Calculated properties

When Ti5Pd2NiSi8 (space group Pm) (-2% (001) biaxial strain) is calculated with r2SCAN meta-GGA, the unit-cell edge length a is 6.217 angstrom, the length of lattice vector b is 3.620 angstrom, the length of lattice vector c is 9.989 angstrom, the density is 5.441 g/cm³, the average nearest-neighbour interatomic distance is 2.431 angstrom and the minimum first-shell coordination distance d_min of Ni is 2.376 angstrom.
When hafnium triselenide (HfSe3) (space group P21/m) (uniaxial strain ε = +0.75% along [010]) is calculated with HSE06+D3, the cell volume per atom is 24 A^3/atom.